First-principles data

- S solute at the bcc Mo Σ3 (110) twist boundary, boundary loaded with 1.19 solute atoms per nm²: r²SCAN (remark: this method missed its lab check) minimum segregation energy over all sites, relative to the most stable bulk Mo site (negative if bound) -0.63 eV